Calculated properties

[r²SCAN+rVV10] ZnPo (space group P63mc): volumetric mass density = 7.33 g cm⁻³, E_hull (compound itself excluded from the hull) = 7 meV per atom, cohesive energy (E_coh) = 2.32 eV/atom [experiment: ZnPo (sphalerite, F-43m): density 7.2 g/cm³]